DFT results

ordered Mg0.25Cd0.5Zn0.25Te (I-4, #82), (102) surface plane
functional: r²SCAN
surface energy γ: 0.31 J/m²

RhCu4 (R-3m, #166), (01-15) surface plane
functional: r²SCAN
surface energy γ: 1.64 J/m²

ScHfRuRh (F-43m, #216), (331) surface plane
functional: r²SCAN
surface energy γ: 2.30 J/m²

Sc3ZrO (P4/mmm), (112) surface
functional: r2SCAN+rVV10
surface energy γ: 1.52 J/m²

BaCuInF7 (C2/c), (11-2) surface
functional: r²SCAN
surface energy γ: 0.55 J/m²

ordered AlSb0.25P0.75 (P-43m, #215), (100) surface plane
functional: r²SCAN
surface energy γ: 1.15 J/m²

Ba2Zr3S8 (C2/m, #12), (31-1) surface plane
functional: r²SCAN
surface energy γ: 0.37 J/m²

InAsF6 (R-3, #148), (10-11) surface plane
functional: r2SCAN+rVV10
surface energy γ: 0.07 J/m²